Simulation summary

Au2SbAsS4 (P1), -2% biaxial strain in the (010) plane / HSEsol / computed band gap 1.63 eV
ordered In2Se2.5S0.5 (Pm) / HSE06 / computed band gap 1.59 eV